DFT results

crystal, symmetry, functional, result
tetragonal CsRb₂ReO₄, I4̄, DFT (r2SCAN), hole effective mass (harmonic mean over directions) 3.939 m₀
rhombohedral In₂Al₂As₃Bi, R3m, hybrid DFT (HSE06), calculated E_gap 0.00 eV